Computed values

r²SCAN+rVV10 predicts that Ga3Al3TeSe2S3 (space group P31m) has a GaAlTeS–GaAlSeS mixing energy (P3m1 endmembers as reference) of -1.357 meV per atom.